Computed values

RuSn₄Ti₁₄GaO₄₀ (space group P-1) by r²SCAN => total magnetic moment per atom 0.00 Bohr magnetons per atom
PaRu2Ge2 (space group I4/mmm) by r²SCAN => total magnetic moment per atom 0.16 Bohr magnetons per atom